Computed values

[r2SCAN meta-GGA] Ir4YB4 (space group P4_2/n): colour CIELAB (L*) = 75, colour CIELAB (a*) = -1, colour CIELAB (b*) = 3, colour CIELAB (C*) = 3
[r2SCAN meta-GGA] Pd9TiSb2 (space group P4/mmm): colour CIELAB (L*) = 83, colour CIELAB (a*) = 0.00, colour CIELAB (b*) = 3, colour CIELAB (C*) = 3
[r2SCAN meta-GGA] Ga2Rh5Ca2Ge (space group P4/mbm): colour CIELAB (L*) = 76, colour CIELAB (a*) = 0.00, colour CIELAB (b*) = 6, colour CIELAB (C*) = 6
[r2SCAN meta-GGA] ZnAu4Pd (space group C2/m): colour CIELAB (L*) = 80, colour CIELAB (a*) = 3, colour CIELAB (b*) = 7, colour CIELAB (C*) = 8
[r2SCAN meta-GGA] Ni3RhSe4 (space group P-43m): colour CIELAB (L*) = 78, colour CIELAB (a*) = 3, colour CIELAB (b*) = 4, colour CIELAB (C*) = 5
[r2SCAN meta-GGA] YbNiIn4 (space group Cmcm): colour CIELAB (L*) = 84, colour CIELAB (a*) = 0.00, colour CIELAB (b*) = 2, colour CIELAB (C*) = 2
[r2SCAN meta-GGA] Mg6ZnSn (space group P4/mmm): colour CIELAB (L*) = 91, colour CIELAB (a*) = -1, colour CIELAB (b*) = 0.00, colour CIELAB (C*) = 1
[r2SCAN meta-GGA] L10-ordered GaMn: colour CIELAB (L*) = 74, colour CIELAB (a*) = 2, colour CIELAB (b*) = 0.00, colour CIELAB (C*) = 2
[r2SCAN meta-GGA] Y2Mo2Ge2C (space group C2/m): colour CIELAB (L*) = 76, colour CIELAB (a*) = -2, colour CIELAB (b*) = 2, colour CIELAB (C*) = 3
[r2SCAN meta-GGA] SrYPd10 (space group Pmmm): colour CIELAB (L*) = 82, colour CIELAB (a*) = -1, colour CIELAB (b*) = 6, colour CIELAB (C*) = 6
[r2SCAN meta-GGA] Ir2MoSi (space group P4/mmm): colour CIELAB (L*) = 78, colour CIELAB (a*) = 0.00, colour CIELAB (b*) = -4, colour CIELAB (C*) = 4
[r2SCAN meta-GGA] Ag5MgCa2 (space group I4/mmm): colour CIELAB (L*) = 83, colour CIELAB (a*) = 3, colour CIELAB (b*) = -5, colour CIELAB (C*) = 6
[r2SCAN meta-GGA] VTaHf2Ge2 (space group Immm): colour CIELAB (L*) = 78, colour CIELAB (a*) = 0.00, colour CIELAB (b*) = 5, colour CIELAB (C*) = 5
[r2SCAN meta-GGA] IrZn8Ga2 (space group C2/m): colour CIELAB (L*) = 82, colour CIELAB (a*) = 1, colour CIELAB (b*) = -2, colour CIELAB (C*) = 3
[r2SCAN meta-GGA] PtIrRh2 (space group P4/mmm): colour CIELAB (L*) = 91, colour CIELAB (a*) = -1, colour CIELAB (b*) = 2, colour CIELAB (C*) = 2
[r²SCAN+rVV10] Eu2PBr (space group R-3m): colour CIELAB (L*) = 53, colour CIELAB (a*) = 1, colour CIELAB (b*) = -4, colour CIELAB (C*) = 4
[r²SCAN+rVV10] BiSb2Se4 (space group Cmcm): colour CIELAB (L*) = 80, colour CIELAB (a*) = 0.00, colour CIELAB (b*) = -1, colour CIELAB (C*) = 1
[r2SCAN meta-GGA] Ga2IrHf (space group Cmcm): colour CIELAB (L*) = 76, colour CIELAB (a*) = 4, colour CIELAB (b*) = 3, colour CIELAB (C*) = 5
[r2SCAN meta-GGA] PtPd6Ta (space group I4/mmm): colour CIELAB (L*) = 83, colour CIELAB (a*) = 1, colour CIELAB (b*) = 3, colour CIELAB (C*) = 3
[r2SCAN meta-GGA] Y3NiIn3Ga2 (space group P-62m): colour CIELAB (L*) = 76, colour CIELAB (a*) = 6, colour CIELAB (b*) = 1, colour CIELAB (C*) = 6
[r2SCAN meta-GGA] orthorhombic AlPdHo: colour CIELAB (L*) = 81, colour CIELAB (a*) = -1, colour CIELAB (b*) = 4, colour CIELAB (C*) = 4
[r2SCAN meta-GGA] Au2ScLa (space group P4/mmm): colour CIELAB (L*) = 79, colour CIELAB (a*) = -6, colour CIELAB (b*) = 10, colour CIELAB (C*) = 12
[r2SCAN meta-GGA] CuPd3Zr2 (space group P4mm): colour CIELAB (L*) = 71, colour CIELAB (a*) = -4, colour CIELAB (b*) = -1, colour CIELAB (C*) = 4
[r2SCAN meta-GGA] AuVTi2C (space group P4/mmm): colour CIELAB (L*) = 78, colour CIELAB (a*) = -3, colour CIELAB (b*) = 2, colour CIELAB (C*) = 4
[r2SCAN meta-GGA] Mg5HfPd6 (space group Immm): colour CIELAB (L*) = 82, colour CIELAB (a*) = -1, colour CIELAB (b*) = 7, colour CIELAB (C*) = 7
[r2SCAN meta-GGA] CuCo2Nb (space group P4/mmm): colour CIELAB (L*) = 85, colour CIELAB (a*) = -1, colour CIELAB (b*) = 1, colour CIELAB (C*) = 1
[r2SCAN meta-GGA] Zn2Cu2Ba (space group C2/c): colour CIELAB (L*) = 80, colour CIELAB (a*) = 3, colour CIELAB (b*) = 7, colour CIELAB (C*) = 7
[r2SCAN meta-GGA] W (space group Pm-3n): colour CIELAB (L*) = 83, colour CIELAB (a*) = 1, colour CIELAB (b*) = 5, colour CIELAB (C*) = 5
[r2SCAN meta-GGA] skutterudite Os4PrP12: colour CIELAB (L*) = 71, colour CIELAB (a*) = 3, colour CIELAB (b*) = 0.00, colour CIELAB (C*) = 3
[r2SCAN meta-GGA] AgLaAs (space group P6_3/mmc): colour CIELAB (L*) = 72, colour CIELAB (a*) = -5, colour CIELAB (b*) = 1, colour CIELAB (C*) = 5
[r2SCAN meta-GGA] Zn7Au4Sr3 (space group C2/m): colour CIELAB (L*) = 85, colour CIELAB (a*) = 2, colour CIELAB (b*) = 1, colour CIELAB (C*) = 2
[r2SCAN meta-GGA] GaZn5Ca2 (space group Cmcm): colour CIELAB (L*) = 86, colour CIELAB (a*) = -2, colour CIELAB (b*) = 8, colour CIELAB (C*) = 8